{"compound": "Ba-Pt-Ga-Sn compound Ba2Pt4Ga3Sn", "space_group": "#115", "method": "r2SCAN", "occupation n_5p per Ba atom": 5.9, "occupied Ba 5p band center relative to the Fermi level [eV]": -13.25, "occupation n_5d per Pt atom": 9.1, "occupied Pt 5d band center relative to the Fermi level [eV]": -3.24, "occupation n_4s per Ga atom": 1.4, "occupied Ga 4s band center relative to the Fermi level [eV]": -6.40}
{"compound": "silver gallium selenide (AgGa2Se4)", "space_group": "#111", "method": "r2SCAN+rVV10", "400–700 nm absorption cross section per volume of a sphere in water in the small-particle limit [μm²/μm³]": 5.0, "700–1350 nm absorption cross section per volume of a sphere in water in the small-particle limit [μm²/μm³]": 15}
{"compound": "strontium calcium fluoride (SrCaF4)", "space_group": "#141", "method": "r2SCAN", "computed direct band gap [eV]": 7.75}
{"compound": "Sr-Rh-Pb compound SrRhPb", "space_group": "#12", "method": "r2SCAN", "worst-axis ρ0λ [×10⁻¹⁶ Ω m²]": 60.5}
{"compound": "thallium strontium iodide (Tl2Sr3I8)", "space_group": "#12", "method": "HSE06", "computed direct band gap [eV]": 4.47, "computed band-gap energy (incl. SOC) [eV]": 3.85, "computed spin-orbit-corrected direct band-gap energy [eV]": 3.89}
{"compound": "indium hafnium tantalum oxide (InHfTaO6)", "space_group": "#163", "method": "r2SCAN shifted to the HSE06 gap", "n(0)": 2.07, "electronic part of the relative permittivity (εel)": 4.27, "RI at 589 nm": 2.11, "static electronic birefringence": 0.129, "optical birefringence at 589 nm": 0.136, "Abbe number": 35}
{"compound": "Zr-V-Mo compound ZrV5Mo6", "space_group": "#71", "method": "r2SCAN", "worst-axis ρ0λ [×10⁻¹⁶ Ω m²]": 9.68}
{"compound": "yttrium vanadium oxide (Y6VO12)", "space_group": "#148", "method": "r2SCAN", "total magnetic moment per atom [Bohr magnetons per atom]": 0.05}
{"compound": "BiSr2SbO6", "space_group": "#12", "method": "r2SCAN + spin-orbit coupling", "SOC-induced valence-band spin splitting [meV]": 0.00, "spin-splitting parameter α of the valence band [eV Å]": 0.00, "conduction-electron spin splitting [meV]": 0.00, "k-linear conduction-band spin-splitting coefficient [eV Å]": 0.00}
{"compound": "SnSiSe3", "space_group": "#14", "method": "HSE06", "computed bandgap [eV]": 2.21}
{"compound": "C9H9CrNO7", "space_group": "#9", "method": "r2SCAN + spin-orbit coupling", "SOC-induced valence-band spin splitting [meV]": 0.00, "conduction-electron spin splitting [meV]": 0.00}
{"compound": "diammonium squarate ((NH4)2C4O4)", "space_group": "#12", "method": "HSE06", "computed direct band gap [eV]": 4.50, "computed band-gap energy (incl. SOC) [eV]": 4.37}